DFT results

compound & theory & valence band discontinuity ΔE$_{v}$ (positive if higher in the film) [eV] & conduction band discontinuity ΔE$_{c}$ (positive if higher in the film) [eV] \\
\hline
P63/mmc YCuO2(11-20) on P4/nmm BaHfN2(001) & r2SCAN+rVV10 with HSE06 band edges & -0.742 & 1.04 \\
MgAl$_{2}$O$_{4}$(110) on GaP(110) & r2SCAN+rVV10 with HSE06 band edges & -3.47 & 1.59 \\